r2SCAN+rVV10 run on GeSc₂Te₄ (R-3m, #166), +1% biaxial strain in the (0001) plane finished: lowest Γ-point phonon frequency excluding acoustic modes (imaginary reported as negative) = 43.84 1/cm
MACE-MPA-0 (machine-learned potential) run on NiTa₂ (P4/nmm, #129) finished: lowest Γ-point phonon frequency excluding acoustic modes (imaginary reported as negative) = 77.44 1/cm
GGA-PBEsol run on ZnCd₅SSe₅ (R3, #146), -1% biaxial strain in the (0001) plane finished: lowest Γ-point phonon frequency excluding acoustic modes (imaginary reported as negative) = 35.09 1/cm
r²SCAN run on SiSn (R3m) finished: lowest Γ-point phonon frequency excluding acoustic modes (imaginary reported as negative) = 33.56 1/cm, direction-averaged lattice contribution to the thermal conductivity at room temperature = 61.59 W/m-K, lattice thermal conductivity perpendicular to the c axis at room temperature = 66.30 W/m-K, lattice contribution to the c-axis thermal conductivity at room temperature = 52.16 W/m-K, isotropic average of the lattice thermal conductivity tensor at room temperature in the absence of isotopic disorder = 77.38 W/m-K